Simulation summary

DFT-PBEsol run on ScCo₂ (10-10) surface (#194), 12.4 Å film finished: density of states within about 0.2 eV of the Fermi level = 1.323 states/eV per atom, spin polarisation near the Fermi level = -47.73 %, largest spin moment on one atom = 1.246 μB
DFT-HSE06 run on La2OS2 (Cmc21), (010) surface, 15.3 Å film finished: calculated band gap = 2.91 eV
DFT-r2SCAN run on NbPd₂, slab cut parallel to the (010) plane, about 10 Å thick, with Pt for the outermost Pd finished: work function = 4.67 eV
SCAN+rVV10 run on Mg₅Zn₃O₈ (#166) finished: calculated widest gap near the Fermi level = 2.569 eV, calculated gap between filled and empty levels = 2.569 eV
DFT-r2SCAN run on Na2AuSn3 (P63/mmc), neutral Au-on-Na antisite (6-fold site), 24-atom cell finished: mean outward shift of the defect site's first shell of neighbours = -0.082 Å, largest shift of a host atom = 0.086 Å
DFT-HSE06 run on La₃Ni₃Ge₂ (010) surface (#63), 10.3 Å film finished: calculated band gap = 0.00 eV
DFT-PBEsol run on WPd₃Cu₂ (#123) (remark: without LO-TO splitting) finished: highest zone-center phonon = 239 cm⁻¹
PET-MAD-S 1.6 (machine-learned potential) run on CaTi₂Ir₃ (#123) (remark: without LO-TO splitting) finished: highest zone-center phonon = 328 cm⁻¹
DFT-PBEsol run on Zr5Fe4Co (P4/mmm), (110) surface, 4.4 Å film finished: density of states within about 0.2 eV of the Fermi level = 1.256 states/eV per atom, spin polarisation near the Fermi level = -45.88 %, largest spin moment on one atom = 1.597 μB
MACE-MPA-0 (machine-learned potential) run on ScTa₂Ru (#71) finished: volume = 17.4 Å³ per atom
SOGGA11 run on TaPd₆Al (#123), Vac_Ta×, 32-atom cell, from the pure elements finished: formation energy = 2.95 eV
GW (G₀W₀@r2SCAN) run on GeSiO₄ (010) surface (#65), 6.1 Å film finished: calculated band gap = 6.15 eV
DFT-r2SCAN run on Cr₂GaC MAX phase (#194), Pb_Ga, 25% Pb finished: density of states within about 0.4 eV of the Fermi level = 0.556 states/eV per atom, spin polarisation near the Fermi level = 20.64 %, net spin moment of the cell = 11.44 μB, largest spin moment on one atom = 2.281 μB
DFT-PBEsol run on Ga₄Al₃P₂As₅ (#8), As_Ga× (site 4 of 4), 42-atom cell, from the pure elements finished: formation energy = 2.06 eV
DFT-PBEsol run on RhInBi (#216), Fe_Rh, 1 in 8 finished: substitution energy = 1.51 eV
DFT (LDA) run on Sb₆S₃Se₂Te₄ (#8), nanosheet, 1 layer (remark: doubtful) finished: ionization energy = 5.24 eV
DFT-r2SCAN run on BaCrO₄ (#88), Mo_Cr, 1 in 10 finished: substitution energy = -1.11 eV
DFT-r2SCAN run on Pt₂AuCu₂Pd₃ (#12) (remark: doubtful) finished: energy of mixing from Pt2AuCu5 and Pt2AuPd5 in the I4/mmm structure = -4.902 meV/atom
rVV10 run on Ti2Sn2SSe7 (P1), neutral Sn vacancy (next to 6 Se), 36-atom cell (remark: doubtful: the average over energy may be far from the value at the Fermi level itself, and can even change the other way) finished: density of states within about 0.4 eV of the Fermi level = 0.305 states/eV per atom
DFT-HSE06 run on BiSb3S6 (P21/m) finished: calculated widest gap near the Fermi level = 1.532 eV, calculated gap between filled and empty levels = 1.532 eV
PET-OMAD-S (machine-learned potential) run on LaRu₂B₂ (#70) (remark: without LO-TO splitting) finished: highest zone-center phonon = 714 cm⁻¹
PET-OMAD-S (machine-learned potential) run on Sc2As (P4/nmm), (001) surface, 14.8 Å film finished: surface energy = 0.95 J/m²
DFT-r2SCAN run on Hg₃Zn₃S₄Se₂ (#25), S_Se× (next to 4 Hg), 24-atom cell finished: mean outward shift of the defect site's first shell of neighbours = -0.084 Å, largest shift of a host atom = 0.095 Å
DFT-r2SCAN run on YRh₂NiSi₂ (#74), Vac_Y×, 36-atom cell, from the pure elements finished: formation energy = 3.69 eV
DFT-PBEsol run on Mg3La3AuIn2 (P31m), Al substituting for In, 1 in 12 finished: density of states within about 0.4 eV of the Fermi level = 0.845 states/eV per atom
DFT (LDA) run on Sc4AgZn (P4/mmm), (110) surface, 9.2 Å film (remark: doubtful: it includes the strain energy of another functional's geometry) finished: surface energy = 1.24 J/m²
DFT-HSE06 run on Sc₂TiZn₃ (110) surface (#123), 9.1 Å film finished: density of states within about 0.2 eV of the Fermi level = 0.877 states/eV per atom
PET-OMat-S (machine-learned potential) run on VRu3Ge2 (P4/mmm) finished: shear modulus (Hill average) = 77.13 GPa, Young's modulus (Hill average) = 206.4 GPa, elastic constant C11 = 326.1 GPa, elastic constant C12 = 135.3 GPa, elastic constant C13 = 166.8 GPa, elastic constant C33 = 329.5 GPa
OFR2 run on Mg6Ir2Ag (P-3m1), Cd substituting for Mg (next to 4 Ir and 10 Mg), 1 in 24 finished: density of states within about 0.4 eV of the Fermi level = 0.388 states/eV per atom
DFT-PBEsol run on ThPbI₆ (#163), S_I, 1 in 24 finished: substitution energy = 1.76 eV
DFT-r2SCAN run on RbHg₂F₅ (#71), Ga_Hg, 1 in 10 finished: lattice constant a = 3.571 Å, lattice constant b = 5.897 Å, lattice constant c = 12.20 Å, mean distance from the doped site to its 7 nearest neighbours = 2.178 Å, change in volume per atom = 0.267 %
HISS run on Nb₅Mo₄Fe (110) surface (#123), 9.0 Å film finished: magnetic moment = 0.22 μB per atom